| compound | symmetry | case | functional | result |
|---|---|---|---|---|
| Ni7PdPt8 | C2/m, no. 12 | far pair | SOGGA11 | N(E) within ~0.4 eV of EF 1.590 states/eV per atom; spin polarisation of the electronic states near the Fermi level -33.94 %; net magnetic moment of the simulation cell (spin only) 14.84 Bohr magnetons; maximum site-projected spin moment 0.769 Bohr magnetons |
| La2AgGa2 | C2/m, no. 12 | - | HISS | N(E) within ~0.4 eV of EF 0.558 states/eV per atom |
| MgTi4S8 | R-3m, no. 166 | S-site Se (Se_S) (4-fold site), 12.5% Se | AM05 | N(E) within ~0.4 eV of EF 0.503 states/eV per atom |
| CaLa3Se4 | Cmmm, no. 65 | Se-site P (P_Se) (next to 2 Ca and 4 La), 1 in 16 | r2SCAN+D3(BJ) | N(E) within ~0.4 eV of EF 0.489 states/eV per atom |
| NbRu3Al2 | P4/mmm | - | r2SCAN+D3(BJ) | N(E) within ~0.4 eV of EF 0.412 states/eV per atom |
| Pd7InBi2Te2 | I4/mmm | neutral Pd vacancy (10-fold site), 24-atom cell | BEEF-vdW | N(E) within ~0.4 eV of EF 0.446 states/eV per atom |
| Ti2Sn | P63/mmc, no. 194 | Sn-site Si (Si_Sn), 1 in 12 | LDA | N(E) within ~0.4 eV of EF 0.975 states/eV per atom |
| FeRh4AuGa2 | P4/mmm, no. 123 | - | WC | N(E) within ~0.4 eV of EF 0.758 states/eV per atom; spin polarisation of the electronic states near the Fermi level 3.64 %; maximum site-projected spin moment 3.180 Bohr magnetons |